PtRu$_{2}$Nb in P4/mmm was studied in r2SCAN, where its magnitude of the Ru quadrupole coupling constant equals 16.7 MHz, its highest pure quadrupole resonance frequency of ruthenium equals 4.63 MHz, its principal component of the electric field gradient at the platinum site equals -2.59 ×10²¹ V/m² and its Pt quadrupolar asymmetry parameter η$_{Q}$ equals 0.00.
Al$_{5}$CuIrBa in Imm2 was studied in r2SCAN, where its magnitude of the Ir quadrupole coupling constant equals 79.3 MHz and its highest pure quadrupole resonance frequency of iridium equals 41.0 MHz.
ZnAuLaP$_{2}$ in P3m1 was studied in r2SCAN, where its magnitude of the Au quadrupole coupling constant equals 270 MHz and its highest pure quadrupole resonance frequency of gold equals 135 MHz.
Within r2SCAN, AuPdBi$_{2}$O$_{6}$ in P2$_{1}$/c is found to have a magnitude of the Au quadrupole coupling constant of 161 MHz and a highest pure quadrupole resonance frequency of gold of 89.9 MHz.
Within r²SCAN+rVV10, HgCsBr$_{2}$F in P2$_{1}$/m is found to have a magnitude of the Hg quadrupole coupling constant of 317 MHz and a highest pure quadrupole resonance frequency of mercury of 171 MHz.
Within r2SCAN, Au$_{2}$PtPd$_{2}$Mn$_{2}$ in C2/m is found to have a magnitude of the Au quadrupole coupling constant of 57.2 MHz and a highest pure quadrupole resonance frequency of gold of 31.0 MHz.
Within r2SCAN, IrRh$_{6}$Ni in C2/m is found to have a magnitude of the Ir quadrupole coupling constant of 37.6 MHz and a highest pure quadrupole resonance frequency of iridium of 21.4 MHz.
GaIrTa in P$\bar{6}$m2 was studied in r2SCAN, where its magnitude of the Ir quadrupole coupling constant equals 227 MHz and its highest pure quadrupole resonance frequency of iridium equals 113 MHz.